interstitial O at the (110) twin boundary in MnP-type NiSi, 1.47 solute atoms per nm² / GGA-PBEsol (remark: not checked against measurements) / E_seg at the most stable site vs. the same site type in bulk NiSi (negative if bound): -0.69 eV